Computed values

cubic cobalt hexafluorozirconate [Fm-3m, No. 225]; MACE-MPA-0 (machine-learned potential); modulus of rigidity (Hill average): 26.23 GPa; aggregate Young's modulus Y (VRH): 71.09 GPa; elastic stiffness constant C11: 163.7 GPa; elastic stiffness constant C12: 40.64 GPa; elastic stiffness constant C44: 13.57 GPa; isotropic Poisson ratio (VRH): 0.355
CoRhAl2 [P4/mmm, No. 123]; SevenNet-0 (machine-learned potential); modulus of rigidity (Hill average): 52.47 GPa; aggregate Young's modulus Y (VRH): 144.0 GPa; elastic stiffness constant C11: 236.1 GPa; elastic stiffness constant C12: 160.6 GPa; elastic stiffness constant C13: 167.7 GPa; elastic stiffness constant C33: 224.6 GPa
Ge3SSe2 [Immm]; PBE; modulus of rigidity (Hill average): 44.44 GPa; aggregate Young's modulus Y (VRH): 106.7 GPa; isotropic Poisson ratio (VRH): 0.201; v_L (polycrystal): 4.790 km/s; transverse wave speed c_T in a polycrystalline solid: 2.932 km/s; θ_D^el: 344.8 K
GaAlAsSb [P3m1, No. 156], on the lattice of GaAlPSb; PET-OMat-S (machine-learned potential); modulus of rigidity (Hill average): 31.67 GPa; aggregate Young's modulus Y (VRH): 82.53 GPa; elastic stiffness constant C11: 118.7 GPa; elastic stiffness constant C12: 52.21 GPa; elastic stiffness constant C13: 38.19 GPa; elastic stiffness constant C33: 134.3 GPa
Ba5Cl2Br8 [P4/n, No. 85]; PBEsol; modulus of rigidity (Hill average): 11.30 GPa; aggregate Young's modulus Y (VRH): 29.39 GPa; elastic stiffness constant C11: 48.39 GPa; elastic stiffness constant C12: 22.82 GPa; elastic stiffness constant C13: 18.56 GPa
cadmium sulfide (CdS) [P63mc, No. 186], on the lattice of CdSe; PBEsol; modulus of rigidity (Hill average): 19.84 GPa; aggregate Young's modulus Y (VRH): 49.41 GPa; elastic stiffness constant C11: 60.73 GPa; elastic stiffness constant C12: 21.26 GPa; elastic stiffness constant C13: 15.28 GPa [observed: unstrained CdS (B4 (α-ZnS type), P63mc): C12 = 52.08 GPa (300 K); unstrained CdS (P63mc): Young's modulus = 45 GPa, C11 = 85.8 GPa; unstrained CdS (hexagonal, P63mc): shear modulus = 15 GPa (293 K, polycrystal average from single-crystal data); unstrained CdS (wurtzite, P63mc): C13 = 45.67 GPa (single crystal, 300 K, adiabatic)]
Fe2PtNi [Cmmm, No. 65]; EAM (force field); modulus of rigidity (Hill average): 49.33 GPa; aggregate Young's modulus Y (VRH): 135.1 GPa; isotropic Poisson ratio (VRH): 0.369; v_L (polycrystal): 4.301 km/s; transverse wave speed c_T in a polycrystalline solid: 1.959 km/s; θ_D^el: 288.8 K
ScBiMn2O6 [R3, No. 146]; PET-OMat-S (machine-learned potential); modulus of rigidity (Hill average): 58.23 GPa; aggregate Young's modulus Y (VRH): 151.3 GPa; elastic stiffness constant C11: 233.9 GPa; elastic stiffness constant C12: 116.8 GPa; elastic stiffness constant C13: 78.06 GPa; elastic stiffness constant C33: 156.0 GPa